formula, functional, total energy with respect to the C2 structure [meV per atom]
fluorite-type SiO2, PBEsol, 1108